{"formula": "Mn23C6(111) surface", "sg": "No. 225", "case": "terminated by 3 Mn over 3 Mn and 2 C", "xc": "DFT (r2SCAN)", "surface energy [J/m²]": 1.77}
{"formula": "indium telluride chloride (InTeCl)", "sg": "No. 14", "case": "(010) facet, terminated by Cl over In", "xc": "r2SCAN+rVV10", "surface energy [J/m²]": 0.35}
{"formula": "Heusler SnTiRu2(110) surface", "case": "terminated by SnTiRu2 over SnTiRu2", "xc": "DFT (r2SCAN)", "surface energy [J/m²]": 2.21}
{"formula": "Nb7S12(001) surface", "sg": "No. 12", "case": "terminated by 3 S over 3 Nb", "xc": "r2SCAN+rVV10", "surface energy [J/m²]": 0.21}